Calculated properties

formula  space group  system  theory  remark  surface energy [J/m2]
Ca2N2Sr (101)  #73  -  r2SCAN+U  -  0.87
Cu8OsSe12Si3 (-133)  #1  -  r2SCAN meta-GGA  may be polar  0.37
GeScTa (210)  #62  -  r2SCAN meta-GGA  -  1.69
HoLi2Te4Y (01-12)  #164  -  r2SCAN+rVV10  -  0.58
Ti6O  P-31c  (11-22) surface  r2SCAN meta-GGA  -  2.07
Ga2IrNi6Zn3 (201)  #1  NSP calculation  r2SCAN meta-GGA  -  1.74
H3NaO6Sn2 (001)  #8  -  r2SCAN+rVV10  -  0.72
SrCa3Lu8O16  Pmc21  (001) surface  r2SCAN meta-GGA  -  1.28
Ag3SbS4  C2  (110) surface  r2SCAN+rVV10  -  0.39
Ag2Au12Cu19Pd3 (001)  #12  -  r2SCAN meta-GGA  -  0.85
NiPa (150)  #63  NSP calculation  r2SCAN meta-GGA  -  1.86
FeNO4 (010)  #33  -  r2SCAN+U+rVV10  -  0.16
Ir2RuZn9 (0001)  #194  -  r2SCAN meta-GGA  -  1.10
MoPb12RbS14 (01-12)  #148  -  r2SCAN+rVV10  -  0.44
Ba10CuB5N12  I-42m  (100) surface  r2SCAN meta-GGA  may be polar  0.80
Ti2BN  P21/m  (10-2) surface  r2SCAN meta-GGA  -  2.42
Sr3TeSe2  P-3m1  (01-12) surface  r2SCAN+rVV10  -  0.47
C2MoTi (20-23)  #194  -  r2SCAN meta-GGA  -  2.90
Ni4SnY (110)  #65  NSP calculation  r2SCAN meta-GGA  -  1.69
Al4Fe3Mn (101)  #139  -  r2SCAN meta-GGA  -  1.71
Al7Cu24Ti (331)  #225  -  r2SCAN meta-GGA  -  1.71
Al3N4Ta (0001)  #156  -  r2SCAN meta-GGA  -  2.07
MgO5Si2 (011)  #52  -  r2SCAN meta-GGA  -  1.33
BYF (021)  #12  -  r2SCAN meta-GGA  -  0.67